compound, symmetry, case, theory, remark, result
(10-10)-oriented InBiSe2 surface, R-3m, 11.0 Å film, HISS+SOC, -, electron affinity 4.4 eV
Li4Nb4S7O, Cm, -, GGA-PBEsol, -, hole mass (harmonic mean over directions) 0.694 m_e; energy of mixing from LiNbO2 and LiNbS2 in the P63/mmc structure 54.53 meV/atom
In8N3As5, I-4m2, "Te substitutional on As (Te_As) (site 2 of 2), 1 in 10", r2SCAN+SOC, -, density of states within about 0.4 eV of the Fermi level 0.096 states/eV per atom
Sr2Au3Ga4Bi, C222, "Pd substitutional on Au (Pd_Au) (5-fold site), 1 in 9", r2SCAN meta-GGA, -, lattice constant a 6.401 Å; lattice constant b 6.445 Å; lattice constant c 11.00 Å; mean distance from the doped site to its 5 nearest neighbours 2.519 Å; change in volume per atom -0.513 %
(001)-oriented AgCu4 surface, C2/m, 4.1 Å film, GGA-PBEsol, -, work function 4.4 eV
YPdAs2, P4/nmm, "(101) surface, 11.1 Å film", r2SCAN+D3(BJ), -, work function 4.6 eV
(001)-oriented ZrMoSi surface, Pnma, 4.1 Å film, HSE03, -, work function 4.2 eV
Y3Al4Ge2, P31m, -, vdW-DF2, -, density of states within about 0.4 eV of the Fermi level 0.431 states/eV per atom
lutetium trifluoride (LuF3), Pm-3m, "Cl substitutional on F (Cl_F), 1 in 24", r2SCAN+rVV10, -, substitution energy 2.3 eV
Sc4RhNi2, R-3m, "neutral Ni interstitial, 28-atom cell", GGA-PBEsol, -, density of states within about 0.4 eV of the Fermi level 0.661 states/eV per atom
antifluorite dirubidium oxide, Fm-3m, "neutral interstitial H atom (H_i), 24-atom cell", HSE06 hybrid DFT, "doubtful: the moment doesn't fit the electron count, so bands are partly filled on this k-mesh", calculated widest gap near the Fermi level 1.896 eV; calculated gap between filled and empty levels 0.000 eV; net spin moment of the cell 0.750 μB; largest spin moment on one atom 0.036 μB
YbIr, Pm-3m, "(110) surface, 13.9 Å film", GGA-PBEsol, -, work function 3.6 eV